When Y2MnSe4 (Fd-3m) is calculated with r²SCAN+rVV10, the K/μ is 2.89, the P-wave velocity VP is 4.29 km/s, the shear wave velocity is 2.08 km/s, the Debye velocity is 2.34 km/s, the Debye characteristic temperature is 231 K and the minimum lattice thermal conductivity κ_min is 0.52 W/m-K.

We ran r²SCAN on Y2Zn2Sn (Cmmm) (remark: metallic, and in good metals electrons carry most of the heat) and found that its K/μ is 1.79, its P-wave velocity VP is 4.41 km/s, its shear wave velocity is 2.50 km/s, its Debye velocity is 2.78 km/s, its Debye characteristic temperature is 293 K and its minimum lattice thermal conductivity κ_min is 0.66 W/m-K.

We ran r²SCAN on MgRh4Y5 (P4/mmm, #123) (remark: metallic, and in good metals electrons carry most of the heat) and found that its K/μ is 2.70, its P-wave velocity VP is 4.23 km/s, its shear wave velocity is 2.11 km/s, its Debye velocity is 2.37 km/s, its Debye characteristic temperature is 253 K and its minimum lattice thermal conductivity κ_min is 0.61 W/m-K.

We ran r²SCAN+rVV10 on C12H32Se2Si4 (P-1) and found that its K/μ is 2.16, its P-wave velocity VP is 3.16 km/s, its shear wave velocity is 1.69 km/s, its Debye velocity is 1.89 km/s, its Debye characteristic temperature is 260 K and its minimum lattice thermal conductivity κ_min is 0.78 W/m-K.

When Ca2Ir2Al (C2/c) is calculated with r²SCAN (remark: metallic, and in good metals electrons carry most of the heat), the K/μ is 2.44, the P-wave velocity VP is 4.28 km/s, the shear wave velocity is 2.20 km/s, the Debye velocity is 2.47 km/s, the Debye characteristic temperature is 267 K and the minimum lattice thermal conductivity κ_min is 0.64 W/m-K.

We ran r²SCAN+rVV10 on CaIn2Sb2 (P63/mmc) (remark: metallic, and in good metals electrons carry most of the heat) and found that its K/μ is 1.76, its P-wave velocity VP is 3.79 km/s, its shear wave velocity is 2.15 km/s, its Debye velocity is 2.39 km/s, its Debye characteristic temperature is 225 K and its minimum lattice thermal conductivity κ_min is 0.45 W/m-K.

We ran r²SCAN on DyGa3Ni2 (P6/mmm, #191) (remark: metallic, and in good metals electrons carry most of the heat) and found that its K/μ is 2.09, its P-wave velocity VP is 4.86 km/s, its shear wave velocity is 2.62 km/s, its Debye velocity is 2.93 km/s, its Debye characteristic temperature is 351 K and its minimum lattice thermal conductivity κ_min is 0.91 W/m-K.

We ran r²SCAN on CrNb2Ru (Fm-3m, #225) (remark: metallic, and in good metals electrons carry most of the heat) and found that its K/μ is 2.49, its P-wave velocity VP is 6.29 km/s, its shear wave velocity is 3.22 km/s, its Debye velocity is 3.60 km/s, its Debye characteristic temperature is 433 K and its minimum lattice thermal conductivity κ_min is 1.2 W/m-K.

We ran r²SCAN on AuGa3Sr2 (Pmm2, #25) (remark: metallic, and in good metals electrons carry most of the heat) and found that its K/μ is 1.73, its P-wave velocity VP is 3.73 km/s, its shear wave velocity is 2.13 km/s, its Debye velocity is 2.36 km/s, its Debye characteristic temperature is 239 K and its minimum lattice thermal conductivity κ_min is 0.51 W/m-K.

We ran r²SCAN on TiPd3In2 (P4/mmm) (remark: metallic, and in good metals electrons carry most of the heat) and found that its K/μ is 3.16, its P-wave velocity VP is 4.54 km/s, its shear wave velocity is 2.14 km/s, its Debye velocity is 2.41 km/s, its Debye characteristic temperature is 280 K and its minimum lattice thermal conductivity κ_min is 0.75 W/m-K.

We ran r²SCAN on Ca2Ir3O8 (C2/m) and found that its K/μ is 3.12, its P-wave velocity VP is 5.04 km/s, its shear wave velocity is 2.39 km/s, its Debye velocity is 2.69 km/s, its Debye characteristic temperature is 340 K and its minimum lattice thermal conductivity κ_min is 0.99 W/m-K.

When CaRh2Sn (Fm-3m, #225) is calculated with r²SCAN (remark: metallic, and in good metals electrons carry most of the heat), the K/μ is 2.24, the P-wave velocity VP is 4.91 km/s, the shear wave velocity is 2.60 km/s, the Debye velocity is 2.90 km/s, the Debye characteristic temperature is 333 K and the minimum lattice thermal conductivity κ_min is 0.83 W/m-K.